First-principles data

| Crystal | Symmetry | Case | Functional | Remark | Result |
|---|---|---|---|---|---|
| ScPt₂Ag | #123 | - | DFT-r2SCAN | - | direction-averaged Drude plasma frequency 4.471 eV; ab-plane unscreened plasma frequency 4.601 eV; intraband plasma energy for polarisation parallel to the c axis 4.201 eV; ρ0λ averaged over transport directions 16.18 10⁻¹⁶ Ω m²; product of resistivity and electron mean free path in the ab plane 16.56 10⁻¹⁶ Ω m²; ρ × λ parallel to the c axis 15.47 10⁻¹⁶ Ω m² |
| NbVN₂ | #44 | [001] axis strained uniaxially by +1.2% | DFT-PBEsol | doubtful | direction-averaged Drude plasma frequency 1.678 eV |
| Sr₂Ge₃Al | #187 | - | DFT-r2SCAN | - | direction-averaged Drude plasma frequency 4.322 eV; ab-plane unscreened plasma frequency 4.902 eV; intraband plasma energy for polarisation parallel to the c axis 2.823 eV; ρ0λ averaged over transport directions 19.59 10⁻¹⁶ Ω m²; product of resistivity and electron mean free path in the ab plane 15.71 10⁻¹⁶ Ω m²; ρ × λ parallel to the c axis 38.71 10⁻¹⁶ Ω m² |
| SrCa₃Cu | #221 | in the unit cell of SrCa₃Pt | DFT-PBEsol | - | direction-averaged Drude plasma frequency 2.985 eV; ρ0λ averaged over transport directions 25.80 10⁻¹⁶ Ω m² |
| ZnCd₂ | #225 | in the unit cell of ZnSn₂ | r2SCAN+rVV10 | - | direction-averaged Drude plasma frequency 7.997 eV; ρ0λ averaged over transport directions 9.975 10⁻¹⁶ Ω m² |
| GaBNSb | #156 | - | TM | doubtful | direction-averaged Drude plasma frequency 2.738 eV; intraband plasma energy for polarisation parallel to the c axis 1.888 eV; ρ × λ parallel to the c axis 82.14 10⁻¹⁶ Ω m² |
| Ti₂GeC | #166 | - | r2SCAN+D3(BJ)-ATM | - | direction-averaged Drude plasma frequency 4.585 eV; ab-plane unscreened plasma frequency 4.919 eV; intraband plasma energy for polarisation parallel to the c axis 3.831 eV; ρ0λ averaged over transport directions 11.75 10⁻¹⁶ Ω m²; product of resistivity and electron mean free path in the ab plane 10.57 10⁻¹⁶ Ω m²; ρ × λ parallel to the c axis 15.13 10⁻¹⁶ Ω m² |
| Sc₃Pd₂Cu | #123 | - | DFT-r2SCAN | - | direction-averaged Drude plasma frequency 5.598 eV; ab-plane unscreened plasma frequency 5.993 eV; intraband plasma energy for polarisation parallel to the c axis 4.710 eV; ρ0λ averaged over transport directions 9.440 10⁻¹⁶ Ω m²; product of resistivity and electron mean free path in the ab plane 8.313 10⁻¹⁶ Ω m²; ρ × λ parallel to the c axis 12.95 10⁻¹⁶ Ω m² |
| TaRh₂Ga | #139 | in the unit cell of HfRh₂Ga | DFT-PBEsol | doubtful | direction-averaged Drude plasma frequency 3.493 eV; ab-plane unscreened plasma frequency 2.718 eV; product of resistivity and electron mean free path in the ab plane 20.05 10⁻¹⁶ Ω m² |
| NiRh₂Zn₃ | #123 | in the unit cell of NiAu₂Zn₃ | DFT-r2SCAN | doubtful | direction-averaged Drude plasma frequency 4.989 eV; ab-plane unscreened plasma frequency 5.277 eV |
| Ge3C | R3m | -2.25% uniaxial strain along [11-20] | DFT-r2SCAN | - | direction-averaged Drude plasma frequency 2.050 eV; ρ0λ averaged over transport directions 62.05 10⁻¹⁶ Ω m²; ΔE vs. the undeformed cell 4.050 meV/atom; σ (uniaxial, tension positive) -3.314 GPa |
| osmium dioxide | #136 | strained +3.6% in shear between [110] and [001] | DFT-PBEsol | - | direction-averaged Drude plasma frequency 3.439 eV; ρ0λ averaged over transport directions 14.75 10⁻¹⁶ Ω m²; ΔE vs. the undeformed cell 4.497 meV/atom; σ_shear 3.776 GPa |
| Ta₃Ni | #123 | - | DFT-r2SCAN | - | direction-averaged Drude plasma frequency 4.907 eV; ab-plane unscreened plasma frequency 5.266 eV; intraband plasma energy for polarisation parallel to the c axis 4.098 eV; ρ0λ averaged over transport directions 9.138 10⁻¹⁶ Ω m²; product of resistivity and electron mean free path in the ab plane 7.680 10⁻¹⁶ Ω m²; ρ × λ parallel to the c axis 14.73 10⁻¹⁶ Ω m² |
| lanthanum trialuminide | #221 | - | DFT-r2SCAN | - | direction-averaged Drude plasma frequency 5.668 eV; ρ0λ averaged over transport directions 13.96 10⁻¹⁶ Ω m² |
| LaInC | #129 | in the unit cell of LaInO | DFT-r2SCAN | - | direction-averaged Drude plasma frequency 4.867 eV; ab-plane unscreened plasma frequency 5.823 eV; intraband plasma energy for polarisation parallel to the c axis 1.799 eV; ρ0λ averaged over transport directions 11.71 10⁻¹⁶ Ω m²; product of resistivity and electron mean free path in the ab plane 8.421 10⁻¹⁶ Ω m²; ρ × λ parallel to the c axis 53.81 10⁻¹⁶ Ω m² |
| Zr2MoPd | Fm-3m | - | DFT-PBEsol | - | direction-averaged Drude plasma frequency 3.742 eV; ρ0λ averaged over transport directions 17.04 10⁻¹⁶ Ω m²; Poisson's ratio νH in the Hill approximation 0.323; polycrystalline P-wave velocity 5.316 km/s; transverse wave speed cT in a polycrystalline solid 2.716 km/s; θD from elastic constants 346.8 K |
| BaAl₂Sn₃ | #191 | in the unit cell of BaGa₂Sn₃ | DFT-r2SCAN | - | direction-averaged Drude plasma frequency 6.660 eV; ab-plane unscreened plasma frequency 5.460 eV; intraband plasma energy for polarisation parallel to the c axis 8.569 eV; ρ0λ averaged over transport directions 12.42 10⁻¹⁶ Ω m²; product of resistivity and electron mean free path in the ab plane 17.90 10⁻¹⁶ Ω m²; ρ × λ parallel to the c axis 7.703 10⁻¹⁶ Ω m² |
| RhCu3 | I4/mmm | - | DFT-PBEsol | doubtful | direction-averaged Drude plasma frequency 2.647 eV; ab-plane unscreened plasma frequency 2.895 eV; intraband plasma energy for polarisation parallel to the c axis 2.065 eV |
| GaAl₂N₂P | #156 | [112̄0] axis strained uniaxially by -1.5% | DFT-PBEsol | doubtful | direction-averaged Drude plasma frequency 2.428 eV |
| YAgSn | F-43m | - | DFT-PBEsol | - | direction-averaged Drude plasma frequency 1.527 eV; ρ0λ averaged over transport directions 83.25 10⁻¹⁶ Ω m²; Poisson's ratio νH in the Hill approximation 0.290; polycrystalline P-wave velocity 4.281 km/s; transverse wave speed cT in a polycrystalline solid 2.327 km/s; θD from elastic constants 266.4 K |
| ScPtSn | #186 | - | DFT-PBEsol | - | direction-averaged Drude plasma frequency 4.261 eV; ab-plane unscreened plasma frequency 4.018 eV; intraband plasma energy for polarisation parallel to the c axis 4.709 eV; ρ0λ averaged over transport directions 13.23 10⁻¹⁶ Ω m²; product of resistivity and electron mean free path in the ab plane 15.86 10⁻¹⁶ Ω m²; ρ × λ parallel to the c axis 9.937 10⁻¹⁶ Ω m² |
| HfRhCuSn | F-43m | - | DFT-PBEsol | doubtful | direction-averaged Drude plasma frequency 1.701 eV; ρ0λ averaged over transport directions 42.19 10⁻¹⁶ Ω m² |
| RuRh₂Zn | #119 | - | DFT-PBEsol | doubtful | direction-averaged Drude plasma frequency 5.131 eV; ab-plane unscreened plasma frequency 5.718 eV |
| BaIn₂ | #74 | - | DFT-r2SCAN | - | direction-averaged Drude plasma frequency 2.116 eV; ρ0λ averaged over transport directions 66.61 10⁻¹⁶ Ω m² |
| RuNi₃Ge₂ | #99 | - | DFT-PBEsol | - | direction-averaged Drude plasma frequency 2.757 eV; ab-plane unscreened plasma frequency 2.768 eV; intraband plasma energy for polarisation parallel to the c axis 2.735 eV; ρ0λ averaged over transport directions 15.73 10⁻¹⁶ Ω m²; product of resistivity and electron mean free path in the ab plane 14.95 10⁻¹⁶ Ω m²; ρ × λ parallel to the c axis 17.56 10⁻¹⁶ Ω m² |
| L12 PdAu3 | Pm-3m | - | DFT-r2SCAN | - | direction-averaged Drude plasma frequency 7.274 eV; ρ0λ averaged over transport directions 9.964 10⁻¹⁶ Ω m²; relative energy E_rel (reference: Pmm2 structure) -31.59 meV/atom |
| BaGeAs | #187 | - | DFT-r2SCAN | - | direction-averaged Drude plasma frequency 4.655 eV; ab-plane unscreened plasma frequency 5.160 eV; intraband plasma energy for polarisation parallel to the c axis 3.430 eV; ρ0λ averaged over transport directions 18.10 10⁻¹⁶ Ω m²; product of resistivity and electron mean free path in the ab plane 15.32 10⁻¹⁶ Ω m²; ρ × λ parallel to the c axis 28.39 10⁻¹⁶ Ω m² |
| Sr4Cd | Pm-3m | - | DFT-PBEsol | - | direction-averaged Drude plasma frequency 2.531 eV; ρ0λ averaged over transport directions 22.51 10⁻¹⁶ Ω m²; Poisson's ratio νH in the Hill approximation 0.372; polycrystalline P-wave velocity 2.640 km/s; transverse wave speed cT in a polycrystalline solid 1.192 km/s; θD from elastic constants 108.1 K |
| YZnP | P-6m2 | on the lattice of YCuP | DFT-r2SCAN | doubtful | direction-averaged Drude plasma frequency 1.991 eV; ab-plane unscreened plasma frequency 2.055 eV; intraband plasma energy for polarisation parallel to the c axis 1.857 eV; ρ × λ parallel to the c axis 69.29 10⁻¹⁶ Ω m² |
| TiZn | #65 | - | DFT-r2SCAN | doubtful | direction-averaged Drude plasma frequency 1.832 eV |
| MgScCuSn | F-43m | on the lattice of MgScPdSn | DFT-r2SCAN | - | direction-averaged Drude plasma frequency 3.805 eV; ρ0λ averaged over transport directions 21.45 10⁻¹⁶ Ω m² |
| Sr₃MgN | #221 | - | SOGGA | - | direction-averaged Drude plasma frequency 3.027 eV; ρ0λ averaged over transport directions 21.09 10⁻¹⁶ Ω m²; Poisson's ratio νH in the Hill approximation 0.229; polycrystalline P-wave velocity 4.465 km/s; transverse wave speed cT in a polycrystalline solid 2.648 km/s; θD from elastic constants 281.9 K |